Computed values

Crystal	Symmetry	System	Theory	Remark	Average phonon-defect relaxation rate 1/τ at 0.5 THz, mass mismatch only [ns⁻¹]	Average phonon-defect relaxation rate 1/τ at 1 THz, mass mismatch only [ns⁻¹]
wurtzite ZnO	P63mc	Co on Zn's site, neutral, 3 unpaired electrons, 1e20 defects/cm³	r2SCAN + T-matrix and Boltzmann transport	this method missed its lab check; leaves out scattering by the defect's spin or reorientation; the change in the bonds probably reaches beyond the atoms calculated; the longest shear waves are probably too slow	0.00012	0.0018